DFT results

hybrid DFT (HSE06) run on CsF3Sn (Pnma), V_{F}⁰ center (site 1 of 3), 40-atom simulation cell, with respect to the elemental phases (remark: doubtful: it includes the strain energy of another functional's geometry) finished: formation energy = 5.13 eV
rVV10 run on NbS6Te2W3 (Cm), V_{S}⁰ center (site 2 of 6), 24-atom simulation cell, with respect to the elemental phases finished: formation energy = 3.24 eV
hybrid DFT (HSE06) run on AuSc4Se3 (P2/c), Se_{Sc}⁰ center (next to 1 Au and 5 Se), 32-atom simulation cell, with respect to the elemental phases (remark: doubtful: it includes the strain energy of another functional's geometry) finished: formation energy = 1.33 eV
DFT (r2SCAN) run on Cd3HgS7Zn3 (R3m), V_{Zn}⁰ center (site 3 of 3), 42-atom simulation cell, with respect to the elemental phases finished: formation energy = 4.48 eV
PET-OMat-S (machine-learned potential) run on Ag5Al (P4/mmm), V_{Al}⁰ center, supercell of 24 atoms, under silver-rich conditions finished: formation energy = 0.41 eV
optB88-vdW run on CaNbPd6 (P4/mmm), V_{Pd}⁰ center (next to 4 Nb and 8 Pd), 32-atom simulation cell, with respect to the elemental phases (remark: doubtful: it includes the strain energy of another functional's geometry) finished: formation energy = 1.66 eV
DFT (r2SCAN) run on GeSi4C5 (C2), neutral C vacancy (site 3 of 3), 40-atom cell, from the pure elements finished: formation energy = 3.09 eV
DFT (PBEsol) run on P4Rh7Sc3 (C2/m), V_{Sc}⁰ center (14-fold site), 28-atom simulation cell, with respect to the elemental phases finished: formation energy = 3.87 eV
DFT (LDA) run on Cd2HgZnTe4 (Pm), neutral Te vacancy (next to 3 Cd and 1 Zn), 32-atom cell, from the pure elements (remark: doubtful: it includes the strain energy of another functional's geometry) finished: formation energy = 2.81 eV
r²SCAN+rVV10 run on CoNi2Pt (I-4m2), Ni_{Pt}⁰ center, 32-atom simulation cell, with respect to the elemental phases (remark: doubtful: it includes the strain energy of another functional's geometry) finished: formation energy = 0.64 eV
DFT (r2SCAN) run on Ge4PdRh3Sr2 (P-4m2), H_{i}⁰ center, 30-atom simulation cell, with respect to the elemental phases finished: formation energy = 0.22 eV
DFT (r2SCAN) run on NbMoN2 (Pmma), neutral N vacancy (next to 2 Mo and 4 Nb), 32-atom cell, from the pure elements finished: formation energy = 2.81 eV
DFT (r2SCAN) run on Cd7HgS6Te2 (P3m1), neutral Cd vacancy (site 4 of 7), 48-atom cell, from the pure elements finished: formation energy = 2.06 eV
PET-OMat-S (machine-learned potential) run on YZn4Zr (F-43m), V_{Zn}⁰ center, 24-atom simulation cell, with respect to the elemental phases finished: formation energy = 1.60 eV
PET-OMat-S (machine-learned potential) run on Al6NiRh3 (P3m1), Ni_{Rh}⁰ center (site 2 of 3), 30-atom simulation cell, with respect to the elemental phases finished: formation energy = 0.59 eV
SG4 run on CuHfZr2 (P4/mmm), Zr_{i}⁰ center, 32-atom simulation cell, with respect to the elemental phases (remark: doubtful: it includes the strain energy of another functional's geometry) finished: formation energy = 3.07 eV
r²SCAN+rVV10 run on NiPd2Zn (Fm-3m), Ni_{Pd}⁰ center, 32-atom simulation cell, with respect to the elemental phases (remark: doubtful: the cells may be in different spin or electronic states, so their differences needn't come from the stated change) finished: formation energy = 0.50 eV
DFT (r2SCAN) run on CaHgP2Sr (Cmc2_1), Ca_{Sr}⁰ center, 30-atom simulation cell, with respect to the elemental phases finished: formation energy = 0.27 eV
r²SCAN+SOC run on AuC2SnZr4 (P-6m2), H_{i}⁰ center, 32-atom simulation cell, with respect to the elemental phases (remark: doubtful: it includes the strain energy of another functional's geometry) finished: formation energy = 0.29 eV
DFT (r2SCAN) run on TaSiC2 (R3m), neutral C vacancy (site 3 of 8), 48-atom cell, from the pure elements finished: formation energy = 2.59 eV
DFT (r2SCAN) run on BiMnPd5 (P4/mmm), Mn_{Pd}⁰ center (10-fold site), 28-atom simulation cell, with respect to the elemental phases (remark: doubtful: it includes the strain energy of another functional's geometry) finished: formation energy = 0.10 eV
r²SCAN+rVV10+SOC run on InMg14Sn (P4/mmm), N_{i}⁰ center, 32-atom simulation cell, with respect to the elemental phases (remark: doubtful: it includes the strain energy of another functional's geometry) finished: formation energy = -1.84 eV
PET-OMat-S (machine-learned potential) run on Ru3GaAl2 (Cmmm), neutral Ga-on-Al antisite, 24-atom cell, from the pure elements finished: formation energy = 0.73 eV
DFT (r2SCAN) run on AuO3Sc (Cmmm), Au_{i}⁰ center, 30-atom simulation cell, with respect to the elemental phases finished: formation energy = 3.73 eV
HSE06+D3(BJ) run on Se5TaTeZr2 (P1), V_{Se}⁰ center (site 4 of 5), 36-atom simulation cell, with respect to the elemental phases (remark: doubtful: it includes the strain energy of another functional's geometry) finished: formation energy = 3.28 eV
DFT (LDA) run on AlGa7P8 (Pm), H_{i}⁰ center, 32-atom simulation cell, with respect to the elemental phases (remark: doubtful: it includes the strain energy of another functional's geometry) finished: formation energy = 1.49 eV
r²SCAN+D3(BJ) run on W2SSe2Te (P3m1), neutral Se-on-W antisite (next to 3 S and 3 Se), 24-atom cell, from the pure elements finished: formation energy = 5.05 eV
hybrid DFT (HSE06) run on CuNiYZn (R3m), V_{Zn}⁰ center, 32-atom simulation cell, with respect to the elemental phases (remark: doubtful: it includes the strain energy of another functional's geometry) finished: formation energy = 1.72 eV
DFT (r2SCAN) run on IrN2Sr2 (I4/mmm), V_{Sr}⁰ center, 25-atom simulation cell, with respect to the elemental phases finished: formation energy = 3.05 eV
SevenNet-l3i5 (machine-learned potential) run on Co5MoNbW (Amm2), V_{Mo}⁰ center, 32-atom simulation cell, with respect to the elemental phases finished: formation energy = 1.32 eV
r²SCAN+rVV10 run on Se2TaTe2W (P3m1), V_{Ta}⁰ center (next to 3 Se and 3 Te), 36-atom simulation cell, with respect to the elemental phases finished: formation energy = 3.02 eV
DFT (r2SCAN) run on N7Nb3Ti4 (C2/m), V_{N}⁰ center (site 2 of 4), 42-atom simulation cell, with respect to the elemental phases finished: formation energy = 2.45 eV